{"compound": "Sn3Ge3Se5Te", "space_group": "P4mm", "method": "MS-PBEl", "calculated energy band gap [eV]": 0.27}
{"compound": "CoNiAl2 intermetallic", "space_group": "Pmma", "method": "r²SCAN", "V/N [Å^3/atom]": 11.5}